compound, symmetry, case, theory, remark, result
c-BN, -, "C_{i} defect, most stable configuration on the diffusion path", HSE06, not checked against measurements, "lowest of the three principal elastic dipole components, charge +2, Fermi level pinned to the VBM (positive = lattice dilation) 13.9 eV; middle principal elastic dipole moment at charge +2, Fermi level at VBM (sign convention: positive expands the crystal) 22.7 eV; P_1 in the +2 charge state for E_F = E_v (elastic dipole principal values ordered P_1 ≥ P_2 ≥ P_3, positive for dilatation of the crystal) 45.3 eV"
the reaction Rh(cod)(Cp)* → Rh(cod)* + (Cp)* on Rh(211), -, "cod: 1,5-cyclooctadiene", rev-vdW-DF2, -, "Rh–C distance in the transition state, breaking bond 2.46 Å; absolute value of the transition-state imaginary frequency, frozen slab 101 cm-1; net Bader charge of the adsorbate at the transition state -0.21 e; ΔE_ZPE‡ for the forward reaction -0.05 eV"
O vacancy near the amorphous HfO2/amorphous Al2O3 interface, -, "0.9 Å into the amorphous HfO2 from interface 1, total charge +2, reaction: H in the O vacancy + H on a nearby anion → the vacancy + H2", HSE06 + transition-state theory with a kT/h prefactor, one path at one site in one model; may include a change elsewhere in the stack; not checked against measurements, "lg(k_f/s⁻¹), ZPE-corrected, at 125 °C -1.7; lg(k_f/s⁻¹), ZPE-corrected, at 400 °C 4.5"
(111) slab in vacuum with 5 cation layers cleaved from bulk cubic HfO2 (space group P-43m), -, 2 H2O adsorbed on each surface per 44 Å² cell, r²SCAN+rVV10, "not checked against measurements; the film left that phase as it relaxed, and what it became depends on the search; sensitive to the arrangement of H; the k-mesh can miss a band edge", ionization energy of the surface with the higher vacuum level 6.92 eV; ionization energy (IE) on the side with the lower vacuum energy 5.76 eV; electron affinity of the surface with the higher vacuum level 3.10 eV; depth of the conduction band minimum below the lower of the two surface vacuum levels 1.93 eV; calculated band gap (counting any surface states) 3.8 eV
dissociative ionization of gaseous CuI2 into CuI + I⁺ + 2 e⁻ by electron impact, -, -, r²SCAN-D4//ωB97X-D3(BJ), not checked against measurements; the double hybrid and the other functionals disagree, thermodynamic threshold (T = 0 K) 12.74 eV
beta-Ga2O3, C2/m, "interstitial N, net spin 1 μB at charge +4 and 0 μB at charge +3", HISS, "the same atoms are lower as another defect; such barriers missed their lab check, and real ones can be far lower", classical electron capture barrier at charge +4 from the configuration coordinate diagram 0.68 eV; Marcus barrier height for electron trapping at the defect with charge +4 0.60 eV
"initially bare amorphous InGaZnO4, after adsorbing 12.0 HBr per nm²", -, 1.16 nm² cell, r²SCAN+rVV10, "a rebuilt layer, which a real surface needn't reach; one patch of a glass that a learned potential made", "mean QTAIM (Bader) atomic charge in the starting surface, surface Ga subsequently bonded to 1 added Br 1.91 e; mean net atomic charge (Bader) after modification, surface Ga with 1 added Br neighbors 1.86 e; initial mean bond distance to back-bonded O neighbors, intact bonds, for surface Ga that takes up 1 added Br 1.874 Å; post-modification average Ga–O back-bond distance (unbroken bonds) at surface Ga sites with 1 added Br 1.884 Å"
isolated neutral Kr–Nb diatomic system, -, "b = 0 trajectory on the lowest electronic state found, as a function of relative translational energy", scalar-relativistic Hartree-Fock, not checked against measurements, r_min at 1 eV 2.466 Å; r_min at 3 eV 2.157 Å; r_min at 10 eV 1.824 Å; r_min at 30 eV 1.513 Å; r_min at 100 eV 1.183 Å; r_min at 300 eV 0.902 Å
theta-CuAl2, I4/mcm, Au_{Cu} defect, PBEsol, not checked against measurements, hydrostatic strain-induced shift in formation energy at ΔV/V = -1.5% 93 meV; hydrostatic strain-induced shift in formation energy at ΔV/V = +1.5% -87 meV; change in defect formation energy at -2% biaxial strain in the (001) plane 129 meV; change in defect formation energy at +2% biaxial strain in the (001) plane -95 meV; change in defect formation energy at -1% strain under uniaxial stress along [100] 19 meV; change in defect formation energy at +1% strain under uniaxial stress along [100] -17 meV
low quartz (SiO2), -, "Ga_{Si}–H_{i} complex, charge -1, spin 1/2, about C1 symmetry, nucleus: O with 1 Si at 1.59 Å, 1 H at 1.66 Å and 1 Ga at 1.93 Å, 1.93 Å from the atom with the most spin", PBEsol on HSE06 geometries, "this charge is never the stable one; the sign means little, as η is near 1", electric quadrupole interaction constant eQV_zz/h of O-17 3.44 MHz
gas-phase dissociation SiCl(NMe2)3⁺ → Si(NMe2)3⁺ + Cl, -, -, ωB97M-V//ωB97X-D3(BJ), not checked against measurements, dissociation energy at 0 K 2.35 eV
gas-phase dissociative electron attachment e⁻ + Ta(NtBu)F2 → TaF2 + NtBu⁻, -, -, r²SCAN-D4//ωB97X-D3(BJ), not checked against measurements; a ground state's spin is unsure, thermodynamic threshold (T = 0 K) 5.59 eV